Computed values

HSE06 hybrid DFT predicts that the (110) surface of LaZnSi in I41md (6.0 Å film) (remark: doubtful: it includes the strain energy of another functional's geometry) has a specific surface energy of 1.14 J/m^2.
GGA-PBEsol gives a (010) slab of In5PAs4 in Imm2, No. 44 (10.7 Å film) an electron affinity of 4.18 eV.
HSE12s gives a 2D slab of Hf2TaSSe5 an average DOS within approximately ±0.4 eV of the Fermi level of 0.290 states/eV per atom.
MACE-MPA-0 (machine-learned potential) gives Ni4ZnO5 in C2/m, No. 12 (remark: not the ground state) a volume of 9.7 A^3/atom.
SOGGA gives La2Ru3RhSi2P2 in C2, No. 5 an average DOS within approximately ±0.4 eV of the Fermi level of 0.438 states/eV per atom and an energy relative to the composition-weighted average of LaRu2SiP and LaRh2SiP in their I4mm forms of -5.039 meV atom⁻¹.
DFT-LDA gives Pt substituting for Ir in Sr5Ir3O12 in P-62m (1 in 6) (remark: doubtful: it includes the strain energy of another functional's geometry) a substitutional energy of 0.73 eV.
r2SCAN+rVV10 gives a 2D slab of Cu2TeBr6 in R-3, No. 148 (2 layers) an ionization potential (IP) of 5.97 eV.
r2SCAN+SOC gives a La-on-Ti substitution (7-fold site) in Ti5Se4 in I4/m, No. 87 (6.67% La) an average DOS within approximately ±0.4 eV of the Fermi level of 0.757 states/eV per atom.
r2SCAN+rVV10 predicts that SnGeSb4Te8 in C2/m, No. 12 has a lattice constant a of 27.91 Å, a cell parameter along the b axis of 4.301 Å, a lattice constant c of 7.471 Å, a theoretical density of 6.320 g/cc, a ⟨dNN⟩ of 3.008 Å and an interaxial angle β in the conventional cell of 95.29 deg.
GGA-PBEsol gives Ag5Sn in Cmmm an average DOS within approximately ±0.2 eV of the Fermi level of 0.282 states/eV per atom.
r2SCAN meta-GGA gives a (110) slab of Hf4Mn in I4/m, No. 87 (10.9 Å film) an electron work function of 3.76 eV.
WC gives Mg3CdB8 in P6/mmm, No. 191 (remark: doubtful: it includes the strain energy of another functional's geometry) an enthalpy of formation of -0.01 eV/atom.
GAM gives a neutral Ga vacancy in Sc3Ga in Pm-3m, No. 221 (32-atom cell) an average DOS within approximately ±0.4 eV of the Fermi level of 1.482 states/eV per atom.
HSE06 hybrid DFT predicts that a neutral Ga-on-Ag antisite defect in AgGaBr2I2 in P1, No. 1 (30-atom cell, from the pure elements) has a defect formation energy of 0.29 eV.
MEAM (force field) predicts that CrMn2Ni in Fm-3m, No. 225 has a bulk modulus K of 160 GPa.
WC predicts that Hf3Zr3In8 in Amm2, No. 38 (remark: doubtful: it includes the strain energy of another functional's geometry) has an energy relative to the composition-weighted average of Hf3In4 and Zr3In4 in their P4/mbm forms of -11.77 meV atom⁻¹.
PET-OMat-S (machine-learned potential) predicts that Ta2WCo12 in I4/m, No. 87 has an enthalpy of formation of -0.05 eV/atom.
r2SCAN meta-GGA predicts that a neutral C vacancy in LaY2AlC in P4/mmm, No. 123 (40-atom cell, from the pure elements) has a defect formation energy of 1.19 eV.
r2SCAN meta-GGA gives Au substituting for Al (next to 6 Al and 6 Co) in Co2Al5 in P63/mmc (1 in 20) a lattice constant a of 7.645 Å, a lattice constant c of 7.571 Å, a doped-site bond distance d_avg, averaged over the 12 nearest neighbours of 2.610 Å and a ΔV_atom/V_atom of 1.547 %.
MN12-SX predicts that Ag2SiSTe2 in Cmc2_1, No. 36 has a theoretical energy band gap of 1.51 eV.
MACE-MPA-0 (machine-learned potential) gives CaPbTe2 in P4/mmm, No. 123 a volume of 34.4 A^3/atom.
r2SCAN+D3(BJ) predicts that Sc2AlInSe6 in Cm has an enthalpy of formation of -1.33 eV/atom.
vdW-DF-cx gives a (010) slab of Ba2CoN2 in C2/m, No. 12 (11.2 Å film) (remark: doubtful: it includes the strain energy of another functional's geometry) a specific surface energy of 0.90 J/m^2.
r2SCAN meta-GGA predicts that a (010) slab of Ba2CuZn in Amm2, No. 38 (14.0 Å film) has a specific surface energy of 0.50 J/m^2.
GGA-PBEsol predicts that a (100) slab of BaPt2Zn4 in P4_2/mnm, No. 136 (7.9 Å film) has a theoretical energy band gap of 0.00 eV.
HSE06 hybrid DFT predicts that a (001) slab of Ni2AuCu8 in C2/m, No. 12 (16.5 Å film) has a theoretical energy band gap of 0.00 eV.
r2SCAN meta-GGA predicts that Sb substituting for Bi (next to 6 Hf) in Hf3TiBi2P2 in P3m1 (1 in 8) has a substitutional energy of -0.75 eV.
PET-OMat-S (machine-learned potential) predicts that Ge substituting for C (site 2 of 2) in CsCaCO3F in P-62m (1 in 6) has a substitutional energy of 1.81 eV.
r2SCAN meta-GGA predicts that Pt2CuIn in P4/mmm, No. 123 has a C33 of 251.9 GPa, a C44 of 80.77 GPa, a Poisson's ratio νH in the Hill approximation of 0.340, a polycrystalline longitudinal sound velocity of 4.301 km s⁻¹, a polycrystalline shear wave velocity of 2.118 km s⁻¹ and a Debye temperature derived from elastic moduli of 284.2 K.
r2SCAN meta-GGA gives a neutral Sn-on-Pd antisite defect in Pd2CuSn in P4/mmm, No. 123 (32-atom cell, from the pure elements) (remark: doubtful) a defect formation energy of 2.00 eV.
r2SCAN meta-GGA predicts that a neutral Pd vacancy in NbPd4 in I4/m, No. 87 (40-atom cell) has an average outward movement of the atoms coordinating the defect site of -0.041 Å and a largest atomic shift in the host crystal of 0.089 Å.
r2SCAN meta-GGA gives MgCd3SeTe3 in R3m a lattice constant a of 4.535 Å and a lattice constant c of 44.48 Å.